Calculated properties

Task: estimate the r2SCAN with spin-orbit coupling result for ordered Mg$_{0.8}$Cd$_{0.2}$Te [P3m1].
Answer: proportion of Rashba-type spin texture at the CB edge calculated with r²SCAN 100 %, fraction of the CBM spin texture along a single axis (r2SCAN) 50 %, overall uniaxial spin fraction at the conduction band minimum in r²SCAN 50 % and valley splitting Δ$_{v}$ of the valence band edge at the r²SCAN level 0.000 meV

Q: What does r2SCAN with spin-orbit coupling give for Tl3HgBr5 [I4/mcm]?
A: The proportion of Rashba-type spin texture at the CB edge calculated with r²SCAN is 0.00 % and the valley splitting Δ$_{v}$ of the valence band edge at the r²SCAN level is 0.000 meV.

Q: What does r2SCAN with spin-orbit coupling give for In3AlN4 [Pmn21]?
A: The proportion of Rashba-type spin texture at the CB edge calculated with r²SCAN is 0.00 % and the valley splitting Δ$_{v}$ of the valence band edge at the r²SCAN level is 0.000 meV.

Task: estimate the r2SCAN with spin-orbit coupling result for CdI2-type ZrSe$_{2}$.
Answer: proportion of Rashba-type spin texture at the CB edge calculated with r²SCAN 0.00 % and valley splitting Δ$_{v}$ of the valence band edge at the r²SCAN level 0.000 meV

Task: estimate the r2SCAN with spin-orbit coupling result for Bi2(TeO3)3 [P21/c].
Answer: proportion of Rashba-type spin texture at the CB edge calculated with r²SCAN 0.00 % and valley splitting Δ$_{v}$ of the valence band edge at the r²SCAN level 0.000 meV

Task: estimate the r2SCAN with spin-orbit coupling result for PbYCuS$_{3}$ [Pnma].
Answer: proportion of Rashba-type spin texture at the CB edge calculated with r²SCAN 0.00 % and valley splitting Δ$_{v}$ of the valence band edge at the r²SCAN level 0.000 meV

Q: What does r2SCAN with spin-orbit coupling give for KZnSb [P6$_{3}$/mmc]?
A: The proportion of Rashba-type spin texture at the CB edge calculated with r²SCAN is 0.00 % and the valley splitting Δ$_{v}$ of the valence band edge at the r²SCAN level is 0.000 meV.

Task: estimate the r2SCAN with spin-orbit coupling result for stannite CuZn$_{2}$InS$_{4}$.
Answer: proportion of Rashba-type spin texture at the CB edge calculated with r²SCAN 0.00 % and valley splitting Δ$_{v}$ of the valence band edge at the r²SCAN level 0.000 meV

Q: What does r2SCAN with spin-orbit coupling give for HgGa$_{4}$As$_{4}$S [R3m]?
A: The proportion of Rashba-type spin texture at the CB edge calculated with r²SCAN is 100 %, the fraction of the CBM spin texture along a single axis (r2SCAN) is 50 %, the overall uniaxial spin fraction at the conduction band minimum in r²SCAN is 50 % and the valley splitting Δ$_{v}$ of the valence band edge at the r²SCAN level is 0.000 meV.

Task: estimate the r2SCAN with spin-orbit coupling result for Ba$_{4}$Bi$_{2}$O [I4mm].
Answer: proportion of Rashba-type spin texture at the CB edge calculated with r²SCAN 0.00 % and valley splitting Δ$_{v}$ of the valence band edge at the r²SCAN level 0.000 meV

Q: What does r2SCAN with spin-orbit coupling give for CaCuSeF [P4/nmm]?
A: The proportion of Rashba-type spin texture at the CB edge calculated with r²SCAN is 0.00 % and the valley splitting Δ$_{v}$ of the valence band edge at the r²SCAN level is 0.000 meV.